Computed values

Ag3Au5Sn (Imm2) was studied in LDA (remark: doubtful: it includes the strain energy of another functional's geometry), where its mixing enthalpy with respect to I4/mmm Ag8Sn and I4/mmm Au8Sn equals -45.05 meV per atom.